Computed values

formula & method & remark & result \\
\hline
reaction TiCpCl3* + Al* → TiCpCl2* + AlCl* on Al-terminated Al3Ti(110) & rev-vdW-DF2 & a lower path, on which other bonds change too, may exist & transition-state Ti–Cl bond length for the bond being broken 2.57 Å; Cl–Al distance in the transition state, forming bond 3.02 Å; magnitude of the imaginary vibrational wavenumber at the saddle point, slab kept rigid 37 cm⁻¹; transition-state net Bader charge of the adsorbate -1.29 e; zero-point energy correction to the forward activation energy -0.01 eV \\
reaction TiCpNCl3* → TiCpNCl2* + Cl* on N/Ti-terminated TiN(100) & rev-vdW-DF2 & - & transition-state Ti–Cl bond length for the bond being broken 4.29 Å; magnitude of the imaginary vibrational wavenumber at the saddle point, slab kept rigid 45 cm⁻¹; transition-state net Bader charge of the adsorbate -1.76 e; zero-point energy correction to the forward activation energy -0.02 eV \\
Al(N(CH$_3$)$_2$)3* + TiCl$_4$* → Al(N(CH$_3$)$_2$)3Cl* + TiCl$_3$* on the Al-terminated γ-TiAl(110) surface & rev-vdW-DF2 & - & transition-state Ti–Cl bond length for the bond being broken 2.90 Å; Al–Cl distance in the transition state, forming bond 2.78 Å; magnitude of the imaginary vibrational wavenumber at the saddle point, slab kept rigid 125 cm⁻¹; transition-state net Bader charge of the adsorbate -2.23 e; zero-point energy correction to the forward activation energy 0.01 eV \\
reaction TiCl4* + Si* → TiCl3* + SiCl* on Si-terminated TiSi(210) (axes b < c < a) & rev-vdW-DF2 & - & transition-state Ti–Cl bond length for the bond being broken 3.02 Å; Cl–Si distance in the transition state, forming bond 2.20 Å; magnitude of the imaginary vibrational wavenumber at the saddle point, slab kept rigid 65 cm⁻¹; transition-state net Bader charge of the adsorbate -0.94 e; zero-point energy correction to the forward activation energy -0.01 eV \\
reaction TiCl4* + SiI3* → TiCl3* + SiClI3* on Si-terminated C49-TiSi2(021) (axes a < c < b) & rev-vdW-DF2 & close to its periodic image, so may depend on the cell's size; DFT didn't follow the whole path & transition-state Ti–Cl bond length for the bond being broken 2.29 Å; Cl–Si distance in the transition state, forming bond 3.37 Å; magnitude of the imaginary vibrational wavenumber at the saddle point, slab kept rigid 39 cm⁻¹; transition-state net Bader charge of the adsorbate -0.60 e; zero-point energy correction to the forward activation energy 0.00 eV \\